First-principles data

Formula; Space group; Case; Functional; Volume [Å³/atom]
NiPt; P2/m; +3% uniaxial strain along [001]; MEAM (force field); 13.2
Hf2InP; P6_3/mmc; -; SevenNet-0 (machine-learned potential); 20.6
PbSn2ZnTe4; P4mm; at 2 GPa; r2SCAN; 29.8
Al3AsP2; P3m1; -; optB88-vdW; 21.6